[AlF₆]³⁻(aq), singlet with an octahedral ligand arrangement
functional: ωB97M-V/SMD//B3LYP-D4 with no outer waters
IAO charge on Al: 1.47 e
average intrinsic atomic orbital (IAO) charge per F ligand: -0.74 e